Computed values

Formula  Space group  System  Theory  Calculated electronic band gap [eV]
TlAgO2  R-3m  (11-20) plane strained biaxially by +3.6%  SCAN+rVV10  0.00
Ta2Ir3Co3  Pm  -  DFT (PBEsol)  0.00
hexagonal La2O2S  P-3m1  +4.5% biaxial strain in the (0001) plane  optB86b-vdW  3.08
NiCoNb  Cmcm  -  r2SCAN meta-GGA  0.00
Sn4CuPd  P4/mmm  +1.5% strain applied along the [001] axis  DFT-LDA  0.00
Al5Sb3Te3  Pmm2  +0.5% biaxial strain in the (001) plane  DFT (PBEsol)  0.70
Hg3Mg3Se5Te  C2/m  -  HSE06 hybrid DFT  0.00
Al2Mn3PdZr2  P3m1  -  HSE06 hybrid DFT  0.00